gaseous PtMe⁺, singlet, cation of: methylplatinum
functional: PBE0-D3(BJ)//ωB97X-D3(BJ)
remark: lacks the spin-orbit correction
electronic energy of the triplet relative to the singlet: 0.12 eV

Mo in Im$\bar{3}$m, Na in solid solution
functional: r²SCAN
remark: this method missed its lab check on differences between solutes
equilibrium activation energy of diffusion by vacancies, from its most stable site: 4.16 eV

α-quartz SiO$_2$, Al-on-Si substitution complexed with a F interstitial, charge +1, spin 1/2, about C1 symmetry, nucleus: Al with 4 O at 1.66 to 1.86 Å, part of the defect, 1.74 Å from the atom with the most spin
functional: DD-PBE0 on HSE06 geometries
remark: a lower, rearranged state exists; HSE06, which gave the structure, may spread the hole too far; the isotropic part lacks core polarization
isotropic ²⁷Al hyperfine coupling a: -45.3 MHz
axial ²⁷Al hyperfine coupling b (A∥ = a + 2b): 1.42 MHz

gas-phase reaction Zr(NMe2)3(NEt2) → Zr(NMe2)2(NEt2) + NMe2
functional: PBE0-D3(BJ)
remark: not checked against measurements
bond dissociation enthalpy at 298 K: 356.3 kJ/mol
reaction entropy at 298 K and 1 bar: 193 J/(mol K)

reaction MoH2Cp2* → MoHCp2* + H* on Si-terminated hexagonal MoSi2(10-11)
functional: r2SCAN+rVV10//rev-vdW-DF2
remark: the same calculation in rev-vdW-DF2 missed its lab check
activation barrier from the adsorbed reactant: 0.14 eV
energy of the transition state relative to the gas-phase reactant: -1.19 eV

self-trapped holes (a peroxide at charge +2) in amorphous In-Ga oxide (In:Ga = 2:1), on atoms within a few Å of an O site at the top of the valence band, originally bonded to In at 2.02 Å, In at 2.07 Å, In at 2.14 Å, Fermi level at the conduction band minimum, against the perfect film
functional: HISS
remark: a learned potential made the glass; not checked against measurements, and a related check on crystals missed; a single hole may be bound too weakly; one site in one model
formation energy (charge +1): 2.52 eV

Sn substituting for Ni at the Σ3 (112)[1-10] symmetric tilt grain boundary in CsCl-type NiAl, 2.49 solute atoms per nm²
functional: r2SCAN + Landauer transport
remark: this method missed its lab check on pure metals' clean boundaries; the solute changed the boundary's structure; may not be converged
specific resistance added to the clean boundary's: 0.142 fΩ m²
specific resistance: 0.433 fΩ m²
mean electron reflection probability: 31.2 %
Landauer conductance per area: 0.7211 ×10¹⁵ S/m²

Cl-terminated Si(100)-(2×1), one Cl per dimer atom, etch step (*Si)2(*SiCl)GeCl + Cl(g) → Ge-Cl-Si, with the radical bridging the two atoms whose bond has parted (Cl• breaking the Ge-Si dimer bond, from the Ge side; Ge in place of the reacting Si atom), 1.18 nm² supercell
functional: r2SCAN+rVV10
remark: not checked against measurements; its electronic state is in doubt; other bonds change too; without the halogen atom's spin-orbit coupling
reaction energy (from the separated reactants to the product): -1.47 eV

3R-MoS$_2$, Si-on-S substitution, lattice site of multiplicity 3 and Wyckoff letter a, bonded to 3 Mo, bond lengths averaging 2.40 Å
functional: G0W0 from r2SCAN + r2SCAN+rVV10 relaxation energies
remark: a lower state may be missing; not converged with the cell's size; not checked against measurements
transition level above valence band (-1/-2): 1.10 eV

gas-phase reaction Te(OtBu)2 + H2O → Te(OH)(OtBu) + tBuOH
functional: ωB97M-V//PBE0-D3(BJ)
remark: not checked against measurements
reaction enthalpy at 298 K: 10.7 kJ/mol
Gibbs energy of reaction at 298 K and 1 bar: -2 kJ/mol
Gibbs energy of reaction at 500 K and 1 bar: -12 kJ/mol
Gibbs energy of reaction at 700 K and 1 bar: -22 kJ/mol

H_i defect in amorphous In-Zn oxide, cation ratio In:Zn = 5:1, independent structural model 5 with 174 atoms
functional: r²SCAN
remark: a learned potential made the glass; not checked against measurements
mean energy over all O sites, relative to the most stable form found (charge +1): 0.85 eV
standard deviation of the energy over all O sites (charge +1): 0.34 eV

4H-SiC, H interstitial, 4H host, orientation-averaged, 1×10²⁰ defects per cm³ in charge state +1, scattering by free electrons and holes omitted
functional: r2SCAN + T-matrix and Boltzmann transport
remark: this method missed its lab check on dopants that give free carriers; the defect's scattering is probably a little low; rough, as an atom is too loosely held to be harmonic
lattice thermal conductivity at 300 K (free paths limited by boundaries to 20 nm): 27.9 W/(m K)
lattice thermal conductivity at 300 K (free paths limited by boundaries to 100 nm): 67.6 W/(m K)
lattice thermal conductivity at 300 K (free paths limited by boundaries to 1000 nm): 127 W/(m K)